{"compound": "β-Si3N4", "space_group": "P63/m", "system": "P on Si's site next to interstitial H, charge -1, spin 1/2, about C1 symmetry, nucleus: N with 3 Si at 1.72 to 1.74 Å, 3.0 Å from the atom with the most spin", "method": "HSE06", "remark": "this charge is never the stable one", "isotropic hyperfine parameter A_iso of ¹⁴N [MHz]": 4.64, "axial part b of the ¹⁴N hyperfine interaction (A∥ = a_iso + 2b) [MHz]": 1.91, "¹⁴N NQCC [MHz]": -2.44, "asymmetry parameter η": 0.16, "spin density integrated over the atom's Voronoi cell [electrons]": 0.044, "net s-electron spin within the atom's projector augmented-wave sphere [electrons]": 0.002}